Computed values

DFT-PBE predicts that Hg3Ni4Sn3 in P2/m (-1.5% biaxial strain in the (001) plane) has a calculated band gap of 0.0 eV.

DFT-PBE predicts that ordered Hf0.25Ti0.75O2 in P2/m has a calculated band gap of 2.0 eV.

DFT-PBEsol predicts that ordered Sn0.5Ge0.1Si0.4 in R3m has a calculated band gap of 0.0 eV.

HSE06@PBE predicts that trigonal Se in P3121 (+2% uniaxial strain along [11-20]) has a calculated band gap of 1.6 eV. In the lab, unstrained Se (P3121) shows a band gap of 1.79 eV.

r2SCAN+D3(BJ) gives AlB7N8 in Cm (at 1 GPa) a calculated band gap of 2.1 eV.

DFT-HSE06 gives rutile-type O2Zr a calculated band gap of 5.3 eV. When O2Zr (phase not stated) is measured, the band gap is 5.8 eV (indirect).

DFT-PBEsol predicts that ordered In0.5Al0.5N in P3m1 has a calculated band gap of 0.3 eV. Experiment gives In0.5Al0.5N (alloy, wurtzite, P63mc) an optical gap of 2.56 eV (film, sputtered on sapphire, degenerate n-type 10^20-10^21 cm-3, Burstein-Moss shifted).

DFT-PBEsol predicts that ordered Mg0.5Zn0.5O in Pmn21 (+1% biaxial strain in the (001) plane, other dimensions held) has a calculated band gap of 1.7 eV. In the lab, Mg0.5Zn0.5O (alloy) shows a band gap of 4.5 eV (film, metastable solid solution).

DFT-PBEsol predicts that 15R-ZnS in R3m has a calculated band gap of 2.1 eV. In experiments on ZnS (sphalerite, F-43m), the band gap is 3.8 eV (p-type).

PBE0 predicts that Al2Ga2PSb3 in Pm (+1.5% biaxial strain in the (001) plane) has a calculated band gap of 1.0 eV.

DFT-r2SCAN predicts that Mn2GaSi in Pmn21 (spins ferromagnetic) has a calculated band gap of 0.0 eV.

DFT-PBE gives ordered W0.75Mo0.25O3 in P4mm (+1.5% biaxial strain in the (001) plane) (remark: doubtful: the gap is so narrow that the bands may be crossed or inverted) a calculated band gap of 0.1 eV.